When TaBiP2O10 in Pm is calculated with MACE-MPA-0 (machine-learned potential), the softest optical mode frequency at q = 0 (negative if unstable) is -491.2 cm-1.
When WTiO4 in Cmmm, orthorhombic is calculated with CHGNet 0.3.0 (machine-learned potential) (remark: doubtful: it relaxed to a cell whose proportions differ from the given one's by over 8%), the softest optical mode frequency at q = 0 (negative if unstable) is -238.3 cm-1.
We ran GGA-PBE on HfSiC2 in P6_3mc, hexagonal and found that its softest optical mode frequency at q = 0 (negative if unstable) is 18.70 cm-1.
When Ge in P43212 (-1.2% uniaxial strain along [110]) is calculated with GFN1-xTB (tight binding), the softest optical mode frequency at q = 0 (negative if unstable) is 52.18 cm-1.